Compound, Symmetry, System, Method, Substitution energy [eV]
tungsten mononitride, P63mc, "tantalum atom occupying a tungsten lattice site (Ta_W), 1/18 substitution", GGA-PBEsol, -1.05